Calculated properties

| Compound | Symmetry | Case | Functional | Remark | Effective mass of electrons [m_0] |
|---|---|---|---|---|---|
| Cs2BaCd2S4 | C2/m | - | TASK | - | 0.45 |
| C4H8N3O4As | P1 | at 1 GPa | DFT (LDA) | doubtful | 4.30 |
| Fr2AsOF5 | I4mm | - | DFT (PBEsol) | doubtful: the cell isn't fully relaxed | 0.75 |
| sodium peroxide (NaO) | Cmce | - | HSE03 | - | 0.90 |
| KZnAs | P63/mmc | on the lattice of RbZnAs | hybrid DFT (HSE06) | - | 0.09 |
| C10H6Te2 | P-1 | -3.6% (001) biaxial strain | r²SCAN+D4+SOC | - | 1.61 |
| Zr2SnS6 | P-3m1 | -2.4% (0001) biaxial strain | HSE06+D3 | - | 0.54 |
| tetragonal CsAuBr3 perovskite | I4/mmm | -2.4% (001) biaxial strain | DFT (LDA) | - | 0.12 |
| NaCdI3 | R-3 | +2% (0001) biaxial strain | GLLB-SC | - | 0.36 |
| MgHg2ZnS4 | R3m | - | SCAN+rVV10 | - | 0.11 |
| C2H8N4O3 | P21/c | at 2 GPa | HSE06+D3(BJ) | - | 3.15 |
| Ca6MoWO12 | R-3 | +3% uniaxial strain along [11-20] | LAK | doubtful | 4.82 |
| carbon dioxide-I | - | uniaxial ε_[110] = +3%, ε⊥ = 0 | HLE17 | - | 0.82 |
| N | P63/mmc | -1% biaxial strain in the (0001) plane | TASK | doubtful: the differences between the cells may be largely numerical noise or rounding | 2.19 |
| C14H12O8S4 | P-1 | +1% uniaxial strain along [001] | rVV10 | doubtful: the cell isn't fully relaxed | 3.20 |
| KAuC2N2 | R-3m | - | MS2 | - | 0.78 |
| K6Na6BiAs3 | Cm | - | DFT (r2SCAN) | - | 0.11 |
| RbHg2ScTe4 | I222 | - | DFT (r2SCAN) | - | 0.59 |
| BaCuTeF | P4/nmm | - | WC | - | 0.33 |
| MgPb3S4 | C2/m | +2% (001) biaxial strain | hybrid DFT (HSE06) | - | 0.27 |
| Cd2Zn2Se3Te | C2 | +0.5% (001) biaxial strain | mBEEF | - | 0.11 |
| SrMoS4 | I4_1/amd | - | DFT (PBEsol) | - | 0.52 |
| C3H2F6O4S2 | P2_1 | at 4 GPa | r²SCAN+D3(BJ) | doubtful: two programs disagree under rVV10 | 3.43 |
| C9H8BrNS | P-1 | - | TASK | doubtful | 3.42 |